3C-SiC, iron dopant on a carbon site, neutral charge state, relaxed off-site Fe, interstitial-vacancy-like configuration by PBEsol (partly with r2SCAN force constants) + T-matrix (remark: not checked against measurements; from a small supercell, whose images affect the defect strongly; rough, as a distortion around the defect is nearly unstable) => ν_res for phonon scattering 2.5 THz